Calculated properties

GeHfO3 (Pm-3m); WC; volume: 13.5 A^3/atom
gamma-copper monoiodide (F-43m), -2.25% (111) biaxial strain, out-of-plane dimension fixed; GW (G₀W₀@PBEsol); theoretical band gap E_g: 2.26 eV [measured: unstrained CuI (F-43m): band gap = 3.0 eV]
B2AsSb (R3m), +2% uniaxial strain along [0001], other dimensions held; MACE-MPA-0+D3(BJ) (machine-learned potential); E_strained − E_unstrained: 4.936 meV per atom; uniaxial stress σ (positive in tension): 4.872 GPa
CdI2-type hafnium(IV) sulfide; rev-vdW-DF2; hole eff. mass (directional harmonic avg.): 0.716 mₑ
Bi2Se2Te, sheet, +2% biaxial strain in its plane; LDA; ionization potential: 6.16 eV
Ta4CN3 (P-3m1); PBEsol; volume: 10.8 A^3/atom
AgBiNCl (R3m); LDA (VWN); theoretical band gap E_g: 0.67 eV
Co3TlN (Pm-3m); PET-OMat-S (machine-learned potential) (remark: without LO-TO splitting); top zone-centre optical mode: 496 cm^-1
TiNbCN (R3m); r2SCAN; volume: 10.4 A^3/atom
Ta3Ru2 (P4/mmm), (100) biaxial strain, ε = -1%; PBEsol; c-axis length: 15.52 Å; density ρ: 15.56 g/cm^3; mean nearest-neighbour (NN) spacing: 2.736 Å; min. Ru–1NN distance: 2.714 Å; maximum first-shell Ru–neighbour separation r_max: 3.248 Å; out-of-plane strain ε_⊥ for the (100) orientation: 1.994 %
BaVCrO4 (Pmmn); PBE+U; net magnetization: 0.00 μB/atom
V3InN4 (Pm-3m); r2SCAN (remark: not the ground state; doubtful); G_H: 109.9 GPa; VRH Young's modulus: 285.7 GPa; elastic stiffness coefficient c11: 385.6 GPa; elastic stiffness coefficient c12: 163.4 GPa; elastic stiffness coefficient c44: 109.2 GPa; VRH Poisson's ratio: 0.299
NaLiNb2O6 (R3); PBE; electron band mass: 1.58 mₑ
SnGe2O6 (C2), C2 atomic arrangement with 33% mixed pairs; PBE; theoretical band gap E_g: 2.46 eV
TaMoCSn (Pmm2); PBEsol; density ρ: 9.593 g/cm^3; mean nearest-neighbour (NN) spacing: 2.195 Å; unit-cell parameter a: 3.023 Å; b-axis length: 3.165 Å; c-axis length: 7.375 Å; mean Ta-site bond distance (CN = 4): 2.759 Å
In4Te2SeS (Pm); LDA (remark: doubtful: it includes the strain energy of another functional's geometry); formation enthalpy: -0.38 eV atom⁻¹
Nb3WPd4Si4 (Pm); PBEsol; formation enthalpy: -0.65 eV atom⁻¹
B-phase vanadium(IV) oxide, (100) biaxial strain, ε = -1%; HSE06; maximum local spin moment: 0.813 Bohr magnetons
MnFeAs (P-62m), (0001) biaxial strain, ε = +2%; PBEsol; net magnetization: 1.45 μB/atom
SrAl2NbO6 (R32); PBEsol; density of electronic states g(E) within roughly 0.2 eV on either side of the Fermi level: 0.481 states/eV per atom
Ru2RhNiAl4 (R-3m), -3% uniaxial strain along [0001], other dimensions held; PBE; density of electronic states g(E) within roughly 0.2 eV on either side of the Fermi level: 0.186 states/eV per atom; E_strained − E_unstrained: 14.24 meV per atom; uniaxial stress σ (positive in tension): -12.19 GPa
InGa5P5As (P3m1), +2% [0001] uniaxial strain; HSE06@PBE; theoretical band gap E_g: 1.30 eV
BaSrTi2O6 (Amm2), +4.5% biaxial strain in the (001) plane; PBE; volume: 13.8 A^3/atom
TaRuCo2 (P4/mmm); PBE; frequency of the lowest Γ-point optical mode (negative values denote imaginary frequencies): 134.6 cm^-1